Computed values

- Pt2Al3 (P-3m1, no. 164), W on the Pt site, 1 in 18: WC density of states within about 0.4 eV of the Fermi level 0.297 states/eV per atom
- Ca2CoNi3As4 (C222), Mn substituting for Ni (4-fold site), 1 in 9: GGA-PBEsol (remark: doubtful) density of states within about 0.4 eV of the Fermi level 0.577 states/eV per atom, spin polarisation near the Fermi level -8.99 %, net spin moment of the cell 0.571 μB, largest spin moment on one atom 2.074 μB